Simulation summary

DFT (PBEsol) run on orthorhombic AuPt5Mg2 (Pbam, no. 55), neutral Mg antisite on the Pt site (site 2 of 3), 32-atom cell, from the pure elements finished: E_f = -0.80 eV
r2SCAN+rVV10 run on trigonal Sn4HfSe10 (P-3m1, no. 164), I substitutional on Se (site 3 of 5), 1 in 30 (remark: doubtful) finished: calculated largest gap near EF = 0.283 eV
HSE06 hybrid DFT run on SnSi7Ge8 (Amm2), neutral Sn-on-Si antisite (site 3 of 4), 48-atom cell, from the pure elements (remark: doubtful: it includes the strain energy of another functional's geometry) finished: E_f = 0.16 eV
r2SCAN meta-GGA run on orthorhombic InSrP (Pnma, no. 62), (100) facet, 14.8 Å film finished: density of states within about 0.2 eV of the Fermi energy = 0.393 states/eV per atom
r2SCAN meta-GGA run on cubic Co2W (Fd-3m, no. 227) finished: net magnetization = 1.30 Bohr magnetons per atom
HSE06 hybrid DFT run on YFe2BSi (I4mm) finished: density of states within about 0.4 eV of the Fermi energy = 0.412 states/eV per atom, spin polarization near EF = -16.75 %, largest atomic spin magnetic moment = 2.990 μB
r2SCAN+D3(BJ)-ATM run on trigonal GeBiTe3 (P-31m, no. 162) finished: hole effective mass mh* harmonically averaged over directions = 0.457 m_e
DFT (PBEsol) run on tetragonal ZnCu4Sr2Si3 (P-4m2, no. 115), neutral Sr self-interstitial, 30-atom cell finished: density of states within about 0.4 eV of the Fermi energy = 0.387 states/eV per atom
DFT (PBEsol) run on HfZrNbN2 (R3m), B substituting for N (next to 3 Hf and 3 Zr), 12.5% B finished: density of states within about 0.4 eV of the Fermi energy = 0.391 states/eV per atom
r2SCAN meta-GGA run on orthorhombic TaZr3Mg5 (Imm2, no. 44) finished: isotropic aggregate VS = 2.670 km/s, Debye temperature derived from elastic moduli = 315.1 K
HSE12s run on tetragonal dititanium carbide (Ti2C) (I4_1/amd, no. 141), N substitutional on C, 1 in 8 finished: density of states within about 0.4 eV of the Fermi energy = 0.321 states/eV per atom
r2SCAN meta-GGA run on LaPdAgSn2 (P4/nmm), neutral Pd vacancy, 30-atom cell, from the pure elements finished: E_f = 1.52 eV
HSE06 hybrid DFT run on In2AgNi2, (11-20) slab, about 9 Å thick finished: calculated band gap = 0.00 eV
HSE06 hybrid DFT run on silicon disulfide (SiS2), Ga substitutional on Si in a sheet, 4.17% Ga finished: ionization potential (IP) = 6.92 eV
HSEsol run on SiN2 (Pa-3), (001) surface, 4.4 Å film finished: fraction of incident light absorbed by the unsupported film at 589 nm = 0.000 %, fraction of incident light absorbed by the unsupported film at 193 nm = 3.773 %
DFT (PBEsol) run on rhombohedral CuPt3Ba2 (R-3m, no. 166) finished: C33 = 165.9 GPa, C44 = 28.68 GPa, Poisson's ratio (Voigt–Reuss–Hill average) = 0.338, vL (polycrystal) = 3.536 km/s, isotropic aggregate VS = 1.751 km/s, Debye temperature derived from elastic moduli = 215.1 K